Relaxed structures from a DFT study of interstitial Li at the perfect basal screw dislocation in AlN (P63mc)

They can include metastable forms and reference structures, such as a clean host or a free molecule. Learned potentials proposed many of the starting structures, and made any amorphous part.

The defect in the dipole's cell (Al288LiN288, charge +1), relaxed in r2SCAN:
577
Lattice="16.2484 -14.9327 1.5532 16.1962 14.9327 -1.5536 0 0 12.4276" pbc="T T T"
N 22.727 7.177 -0.66
Al 10.141 7.754 -0.597
Al 20.933 7.776 -0.484
N 20.938 9.671 -0.46
N 20.928 4.718 -0.38
Al 11.948 5.279 -0.384
N 11.935 7.175 -0.436
N 17.332 7.182 -0.37
Al 15.537 7.768 -0.361
N 15.539 9.662 -0.361
Al 11.947 10.236 -0.448
Al 17.332 10.258 -0.358
N 15.542 4.688 -0.281
Al 17.331 5.29 -0.297
N 17.328 12.153 -0.288
Al 15.537 12.739 -0.262
N 11.93 2.191 -0.163
Al 20.891 2.837 -0.239
N 17.318 2.196 -0.123
Al 15.527 2.792 -0.134
N 15.555 -0.3 0.118
Al 17.33 0.301 0.09
Al 22.702 0.419 0.13
N 20.969 -0.339 0.219
Al 11.957 0.29 0.159
N 3.774 2.206 0.183
Al 29.059 2.791 0.179
N 17.352 -2.786 0.29
Al 20.888 -2.313 0.297
Al 15.551 -2.198 0.266
N 25.391 2.177 0.322
N 11.961 -2.797 0.358
N 10.199 -0.306 0.352
Al 10.175 -2.191 0.502
Al 7.443 2.794 0.518
N 10.16 -5.268 0.623
Al 22.758 -4.676 0.637
N 22.724 -2.747 0.637
N 7.441 4.692 0.582
Al 25.448 5.28 0.602
N 26.396 -5.279 0.933
Al 6.535 -4.666 0.929
N 9.219 7.176 0.944
Al 23.642 7.773 0.869
N 6.523 -2.768 0.96
Al 23.669 2.808 1.032
N 23.659 4.693 0.966
Al 9.228 5.272 0.956
Al 26.425 -2.204 1.056
N 20.025 7.192 1.088
Al 12.843 7.761 1.125
N 12.846 9.654 1.114
Al 20.028 10.259 1.112
N 28.2 -2.803 1.2
Al 4.732 -2.194 1.171
N 26.414 -0.318 1.213
N 9.179 2.191 1.236
N 12.852 4.686 1.196
Al 20.021 5.305 1.177
N 14.638 7.175 1.194
Al 18.229 7.776 1.176
N 18.233 9.669 1.187
Al 14.64 10.248 1.195
Al 6.481 0.329 1.304
N 18.233 4.7 1.265
Al 14.643 5.28 1.257
N 14.639 12.143 1.276
Al 18.229 12.743 1.274
N 4.72 -0.296 1.373
N 31.779 -0.296 1.438
Al 28.182 0.285 1.401
N 14.63 2.193 1.438
N 19.997 2.209 1.36
Al 12.84 2.791 1.376
Al 18.207 2.809 1.406
Al 1.121 0.303 1.461
N 14.649 -12.738 1.67
Al 18.241 -12.133 1.698
N 12.873 -0.303 1.728
N 18.238 -0.298 1.674
Al 14.648 0.294 1.654
Al 19.979 0.349 1.682
N 28.144 2.185 1.718
N 18.255 -10.233 1.84
N 14.658 -2.79 1.836
Al 18.245 -2.197 1.838
Li 21.938 -1.063 1.782
Al 4.682 2.811 1.778
N 12.868 -10.248 1.915
Al 14.66 -9.654 1.851
Al 20.046 -9.639 1.928
N 14.652 -7.758 1.915
Al 18.248 -7.167 1.93
N 18.255 -5.266 1.92
Al 14.653 -4.686 1.916
N 20.058 -2.778 1.938
Al 12.863 -2.198 1.883
Al 9.222 0.276 1.897
N 6.437 2.183 1.938
Al 26.374 2.794 1.887
N 20.047 -7.74 2.016
Al 12.858 -7.168 1.986
N 12.862 -5.276 1.999
Al 20.046 -4.694 2
N 23.702 -0.347 2.021
N 9.237 -2.774 2.1
N 26.372 4.679 2.108
Al 6.506 5.272 2.126
N 9.239 -7.757 2.168
Al 23.674 -7.172 2.238
N 23.686 -5.257 2.21
Al 9.246 -4.673 2.192
Al 23.786 -2.279 2.215
N 22.726 7.179 2.447
N 7.453 -5.26 2.457
Al 25.501 -4.716 2.482
Al 7.454 -2.183 2.501
Al 22.727 5.286 2.53
Al 10.141 7.75 2.518
N 25.521 -2.815 2.58
N 10.159 4.685 2.555
Al 20.933 7.778 2.625
N 20.938 9.672 2.648
N 3.823 -2.779 2.725
N 7.502 -0.288 2.711
N 22.668 2.179 2.721
N 20.933 4.706 2.726
Al 11.948 5.278 2.723
N 11.936 7.173 2.672
N 17.332 7.181 2.738
Al 15.537 7.768 2.747
N 15.539 9.662 2.747
Al 11.946 10.234 2.664
Al 29.099 -2.203 2.785
Al 25.452 0.263 2.776
Al 10.154 2.797 2.778
N 15.543 4.687 2.826
Al 17.331 5.289 2.813
Al 17.332 10.257 2.75
N 17.328 12.152 2.82
Al 15.536 12.739 2.846
N 29.095 -0.307 2.938
N 11.93 2.191 2.944
Al 20.912 2.816 2.876
N 2.026 -0.291 2.989
Al 3.807 0.314 2.975
Al 30.875 0.294 3.009
N 17.32 2.195 2.983
Al 15.528 2.791 2.974
N 17.341 -12.732 3.227
Al 15.553 -12.142 3.24
N 15.556 -0.3 3.227
Al 17.332 0.3 3.206
N 20.976 -0.33 3.279
Al 11.957 0.289 3.266
N 3.774 2.206 3.289
Al 29.059 2.79 3.286
N 15.56 -10.244 3.389
Al 17.351 -9.65 3.401
N 17.351 -2.788 3.397
Al 15.552 -2.199 3.373
N 25.397 2.178 3.429
N 20.956 -10.221 3.481
Al 11.966 -9.651 3.495
N 11.95 -7.756 3.547
N 17.348 -7.753 3.474
Al 15.552 -7.169 3.469
N 15.556 -5.273 3.47
Al 17.347 -4.687 3.467
N 11.961 -2.797 3.464
N 10.199 -0.306 3.458
Al 22.755 0.37 3.468
Al 20.957 -7.171 3.589
N 20.963 -5.263 3.57
Al 11.956 -4.689 3.559
Al 20.93 -2.267 3.559
Al 10.174 -2.191 3.609
Al 7.443 2.791 3.624
Al 10.156 -7.163 3.705
N 10.16 -5.268 3.729
Al 22.763 -4.697 3.748
N 22.75 -2.789 3.716
N 7.441 4.689 3.689
Al 25.451 5.283 3.708
N 22.754 -7.755 3.766
Al 6.535 -4.666 4.036
Al 23.642 7.772 3.977
N 26.397 -5.285 4.054
N 6.523 -2.768 4.066
Al 23.676 2.819 4.132
N 23.662 4.699 4.073
Al 9.228 5.268 4.064
N 9.218 7.168 4.054
Al 26.424 -2.203 4.185
N 20.025 7.187 4.194
Al 12.844 7.76 4.234
N 12.847 9.653 4.224
Al 20.027 10.259 4.219
N 28.199 -2.805 4.314
Al 4.732 -2.194 4.278
N 26.424 -0.317 4.321
N 9.179 2.191 4.343
N 12.852 4.685 4.303
Al 20.023 5.298 4.282
N 14.638 7.174 4.301
Al 18.23 7.775 4.283
N 18.233 9.668 4.294
Al 14.639 10.248 4.303
Al 6.481 0.328 4.411
N 18.236 4.692 4.371
Al 14.643 5.279 4.365
N 14.639 12.143 4.384
Al 18.229 12.743 4.381
N 4.72 -0.296 4.48
N 31.779 -0.296 4.545
Al 28.186 0.286 4.508
N 14.63 2.193 4.544
N 20.004 2.183 4.462
Al 12.841 2.791 4.484
Al 18.219 2.795 4.512
Al 1.12 0.302 4.568
N 14.649 -12.739 4.776
Al 18.24 -12.134 4.804
N 12.873 -0.303 4.835
N 18.256 -0.305 4.776
Al 14.649 0.293 4.762
Al 20.036 0.297 4.787
N 28.148 2.186 4.826
N 18.254 -10.234 4.947
N 14.656 -2.791 4.941
Al 4.682 2.808 4.885
N 12.868 -10.248 5.021
Al 14.66 -9.654 4.958
Al 20.046 -9.642 5.035
N 14.652 -7.758 5.021
Al 18.246 -7.171 5.038
N 18.249 -5.275 5.029
Al 14.653 -4.687 5.023
Al 12.863 -2.199 4.989
Al 18.236 -2.203 4.95
Al 9.222 0.276 5.004
N 6.437 2.182 5.045
Al 26.377 2.795 4.993
N 20.046 -7.746 5.124
Al 12.858 -7.169 5.093
N 12.861 -5.277 5.105
Al 20.042 -4.709 5.117
N 20.025 -2.808 5.075
N 23.733 -0.306 5.09
N 9.236 -2.775 5.207
N 26.374 4.68 5.214
Al 6.506 5.268 5.234
N 9.24 -7.756 5.274
Al 23.674 -7.178 5.349
N 23.682 -5.273 5.32
Al 9.246 -4.674 5.299
Al 23.686 -2.202 5.294
N 7.453 -5.261 5.564
Al 25.479 -4.691 5.588
Al 7.454 -2.184 5.608
Al 22.725 5.282 5.639
N 22.726 7.176 5.555
Al 10.138 7.757 5.622
N 25.465 -2.788 5.68
N 10.159 4.683 5.663
Al 20.933 7.775 5.731
N 3.823 -2.779 5.832
N 7.502 -0.289 5.818
N 22.66 2.163 5.81
N 20.932 4.699 5.832
Al 11.947 5.279 5.83
N 11.933 7.175 5.779
N 17.332 7.179 5.844
N 20.938 9.67 5.754
Al 11.94 10.237 5.769
Al 29.098 -2.202 5.896
Al 25.456 0.271 5.886
Al 10.154 2.797 5.885
N 15.543 4.686 5.932
Al 17.332 5.285 5.918
Al 15.537 7.767 5.854
N 15.539 9.661 5.855
Al 17.332 10.256 5.857
N 17.328 12.152 5.927
N 29.096 -0.306 6.046
Al 20.906 2.803 5.978
Al 15.536 12.739 5.954
N 2.026 -0.292 6.096
Al 3.807 0.313 6.083
Al 30.876 0.294 6.117
N 11.93 2.19 6.051
N 17.322 2.192 6.088
Al 15.531 2.79 6.08
N 17.341 -12.733 6.334
Al 15.552 -12.143 6.347
N 15.56 -0.3 6.332
Al 17.343 0.297 6.306
N 20.947 -0.314 6.394
Al 11.957 0.289 6.373
N 3.774 2.205 6.397
Al 29.06 2.79 6.394
N 15.559 -10.245 6.496
Al 17.351 -9.651 6.508
N 17.341 -2.79 6.505
Al 15.549 -2.198 6.48
Al 22.709 0.316 6.489
N 25.4 2.181 6.533
N 20.956 -10.225 6.588
Al 11.966 -9.651 6.602
N 17.347 -7.755 6.583
Al 15.551 -7.17 6.576
N 15.553 -5.275 6.577
Al 17.344 -4.688 6.573
N 11.96 -2.798 6.57
Al 20.954 -2.211 6.612
N 10.199 -0.306 6.565
N 11.95 -7.757 6.653
Al 20.959 -7.177 6.697
N 20.965 -5.277 6.677
Al 11.955 -4.689 6.666
Al 10.174 -2.191 6.716
Al 7.444 2.791 6.732
Al 10.156 -7.165 6.813
N 10.159 -5.269 6.837
Al 22.759 -4.687 6.849
N 22.743 -2.785 6.824
N 7.442 4.688 6.797
Al 25.447 5.277 6.814
N 22.754 -7.763 6.875
Al 6.535 -4.666 7.143
Al 23.642 7.771 7.083
N 26.39 -5.276 7.156
N 6.523 -2.768 7.173
Al 23.667 2.793 7.227
N 23.659 4.683 7.176
Al 9.228 5.27 7.17
N 9.217 7.172 7.159
Al 26.404 -2.201 7.28
N 20.026 7.185 7.3
Al 12.842 7.761 7.339
N 12.844 9.654 7.329
Al 20.028 10.258 7.326
N 28.188 -2.803 7.418
Al 4.732 -2.194 7.386
N 26.425 -0.315 7.428
N 12.852 4.686 7.41
Al 20.023 5.293 7.387
N 14.637 7.174 7.408
Al 18.231 7.773 7.389
N 18.234 9.667 7.401
Al 14.638 10.248 7.409
Al 6.481 0.328 7.518
N 9.179 2.19 7.45
N 18.234 4.693 7.478
Al 14.643 5.279 7.471
N 14.635 12.143 7.49
Al 18.229 12.743 7.488
N 4.72 -0.297 7.588
Al 28.185 0.286 7.615
N 19.998 2.194 7.576
Al 12.841 2.791 7.59
Al 18.215 2.797 7.618
N 31.78 -0.296 7.652
Al 1.121 0.302 7.675
N 14.63 2.193 7.651
N 14.65 -12.739 7.884
Al 18.24 -12.136 7.912
N 12.874 -0.303 7.942
N 18.248 -0.303 7.887
Al 14.651 0.294 7.867
Al 20.024 0.306 7.894
N 28.147 2.187 7.933
N 14.652 -2.791 8.047
Al 18.243 -2.202 8.047
Al 4.683 2.809 7.993
N 12.868 -10.248 8.129
N 18.254 -10.237 8.054
Al 14.66 -9.655 8.065
Al 20.045 -9.645 8.142
N 14.651 -7.759 8.128
Al 18.248 -7.17 8.144
N 18.252 -5.272 8.134
Al 14.65 -4.687 8.129
N 20.036 -2.794 8.149
Al 12.86 -2.198 8.096
Al 9.222 0.276 8.111
Al 26.375 2.796 8.098
N 20.045 -7.751 8.231
Al 12.857 -7.169 8.2
N 12.859 -5.277 8.212
Al 20.047 -4.693 8.207
N 23.727 -0.307 8.163
N 6.437 2.182 8.153
N 9.236 -2.775 8.314
N 26.373 4.681 8.322
Al 6.507 5.27 8.34
N 9.238 -7.759 8.381
N 23.679 -5.268 8.427
Al 9.246 -4.674 8.406
Al 23.681 -2.202 8.389
Al 23.673 -7.174 8.454
N 7.453 -5.261 8.671
Al 25.475 -4.687 8.692
Al 7.454 -2.184 8.715
Al 22.726 5.279 8.741
N 22.727 7.174 8.66
Al 10.136 7.759 8.727
N 25.459 -2.784 8.788
N 10.159 4.684 8.77
Al 20.934 7.774 8.836
N 3.823 -2.779 8.939
N 7.502 -0.289 8.925
N 22.656 2.171 8.918
N 20.931 4.703 8.942
Al 11.946 5.28 8.936
N 11.932 7.177 8.886
N 20.939 9.67 8.861
Al 11.94 10.237 8.875
Al 29.092 -2.202 8.999
Al 25.45 0.268 8.986
Al 10.154 2.797 8.992
N 15.543 4.686 9.039
Al 17.331 5.286 9.024
N 17.332 7.18 8.951
Al 15.537 7.767 8.96
N 15.539 9.661 8.96
Al 17.332 10.257 8.963
N 17.328 12.152 9.033
Al 20.902 2.809 9.085
Al 15.537 12.739 9.058
N 2.026 -0.292 9.203
N 29.097 -0.306 9.152
Al 3.808 0.314 9.19
Al 30.876 0.294 9.223
N 11.93 2.191 9.158
N 17.32 2.193 9.197
Al 15.529 2.79 9.187
N 17.341 -12.732 9.442
N 15.558 -0.299 9.44
Al 17.339 0.298 9.411
Al 15.552 -12.142 9.455
N 20.943 -0.309 9.506
Al 11.957 0.289 9.479
Al 22.702 0.327 9.544
N 3.774 2.206 9.504
Al 29.059 2.791 9.5
N 15.559 -10.245 9.603
Al 17.35 -9.651 9.614
N 17.337 -2.79 9.603
Al 15.545 -2.197 9.583
N 25.398 2.181 9.64
N 20.957 -10.223 9.696
Al 11.966 -9.651 9.709
N 17.346 -7.756 9.687
Al 15.55 -7.17 9.682
N 15.552 -5.275 9.682
Al 17.341 -4.688 9.674
N 11.96 -2.798 9.678
Al 20.95 -2.209 9.684
N 10.199 -0.306 9.672
N 11.95 -7.756 9.761
Al 20.96 -7.177 9.797
N 20.965 -5.278 9.773
Al 11.955 -4.689 9.773
Al 10.174 -2.191 9.823
Al 7.443 2.792 9.84
Al 10.155 -7.165 9.919
N 10.159 -5.269 9.943
N 22.738 -2.776 9.936
N 7.441 4.69 9.905
Al 25.448 5.28 9.921
N 22.755 -7.76 9.982
Al 22.757 -4.681 9.953
Al 6.535 -4.666 10.25
Al 23.642 7.771 10.189
N 26.387 -5.272 10.262
N 6.523 -2.768 10.28
Al 23.671 2.805 10.323
N 23.66 4.691 10.282
Al 9.227 5.271 10.276
N 9.215 7.173 10.264
Al 26.401 -2.202 10.384
N 20.025 7.19 10.407
Al 12.844 7.761 10.445
N 12.847 9.654 10.433
Al 20.028 10.258 10.432
N 28.185 -2.802 10.526
Al 4.733 -2.194 10.492
N 26.427 -0.315 10.531
N 12.852 4.686 10.516
Al 20.02 5.302 10.491
N 14.638 7.175 10.514
Al 18.23 7.776 10.495
N 18.233 9.669 10.508
Al 14.64 10.248 10.514
Al 6.481 0.329 10.625
N 9.179 2.191 10.557
N 18.234 4.694 10.585
Al 14.642 5.28 10.577
N 14.639 12.144 10.595
Al 18.229 12.743 10.594
N 4.72 -0.296 10.694
Al 28.187 0.286 10.719
N 19.997 2.193 10.689
Al 12.84 2.792 10.697
Al 18.212 2.799 10.725
N 31.78 -0.295 10.759
Al 1.121 0.303 10.782
N 14.629 2.193 10.758
N 14.649 -12.738 10.991
Al 18.241 -12.133 11.019
N 12.873 -0.303 11.049
N 18.251 -0.303 10.999
Al 14.648 0.294 10.973
Al 20.023 0.306 11.003
N 28.144 2.187 11.04
Al 18.223 -2.202 11.142
Al 4.683 2.811 11.1
N 12.868 -10.248 11.236
N 18.255 -10.233 11.161
Al 14.66 -9.654 11.172
Al 20.046 -9.64 11.249
N 14.652 -7.758 11.236
Al 18.243 -7.174 11.249
N 18.242 -5.278 11.238
Al 14.652 -4.687 11.236
N 14.656 -2.791 11.156
N 20.007 -2.818 11.207
Al 12.862 -2.199 11.204
N 23.736 -0.29 11.25
Al 9.222 0.276 11.218
Al 26.372 2.798 11.205
N 20.046 -7.741 11.338
Al 12.857 -7.169 11.307
N 12.861 -5.277 11.32
Al 20.033 -4.721 11.294
N 6.437 2.183 11.26
N 9.237 -2.775 11.421
N 26.372 4.681 11.43
Al 6.506 5.274 11.446
N 9.239 -7.757 11.489
N 23.674 -5.258 11.536
Al 9.246 -4.674 11.512
Al 23.674 -2.184 11.498
Al 23.671 -7.169 11.56
N 7.453 -5.261 11.778
Al 25.475 -4.685 11.799
Al 7.455 -2.183 11.822
Al 22.728 5.282 11.848
N 25.452 -2.778 11.9
N 10.159 4.686 11.876
N 3.823 -2.779 12.045
N 7.502 -0.289 12.032
N 22.652 2.219 12.021
Al 29.099 -2.201 12.101
Al 25.465 0.272 12.085
Al 10.154 2.798 12.099
N 2.026 -0.291 12.309
N 29.094 -0.305 12.259
Al 3.808 0.314 12.296
Al 30.875 0.295 12.33
N 17.341 -12.731 12.548
Al 15.552 -12.142 12.561
N 15.56 -10.244 12.71
Al 17.351 -9.65 12.723
N 20.957 -10.221 12.802
Al 11.965 -9.651 12.816
N 17.347 -7.754 12.798
Al 15.551 -7.169 12.79
N 15.555 -5.273 12.791
Al 17.346 -4.686 12.785
N 11.95 -7.756 12.868
Al 20.958 -7.165 12.907
N 20.96 -5.251 12.882
Al 11.956 -4.689 12.88
Al 10.155 -7.164 13.026
N 22.752 -7.753 13.088
